Simulation summary

1. PbCd3SnTe5 (space group Cm): PET-OMat-S (machine-learned potential) formation energy -0.31 eV/atom
2. ordered Cd0.8Hg0.2S0.6Se0.4 (space group R3m): r2SCAN meta-GGA formation energy -0.65 eV/atom
3. Zr6FeGaSn (space group P-6): DFT (PBEsol) formation energy -0.44 eV/atom
4. La2Lu2Co2Sn5 (space group Cm): BLYP (remark: doubtful: it includes the strain energy of another functional's geometry) formation energy -0.32 eV/atom
5. ordered Sr3Al0.5Ga0.5O (space group Fm-3m): HSE06 hybrid DFT formation energy -1.19 eV/atom
6. LaRh4Ge2 (space group P42/mnm): BEEF-vdW (remark: doubtful: it includes the strain energy of another functional's geometry) formation energy -0.67 eV/atom
7. Pt3In2Sb (space group Cmcm): r2SCAN meta-GGA formation energy -0.61 eV/atom
8. Zr3SnS8 (space group Cm): rev-vdW-DF2 formation energy -1.37 eV/atom
9. Fe6In2Sn3Pb (space group Imm2): r2SCAN meta-GGA (remark: not the ground state) formation energy 0.11 eV/atom
10. triclinic BiTaO4: DFT (PBEsol) formation energy -2.29 eV/atom
11. Sc3Mo4 (space group I4/mmm): AM05 (remark: doubtful: it includes the strain energy of another functional's geometry) formation energy 0.03 eV/atom
12. Li3Al2GaO6 (space group Cm): r2SCAN+D3(BJ) (remark: doubtful: it includes the strain energy of another functional's geometry) formation energy -2.49 eV/atom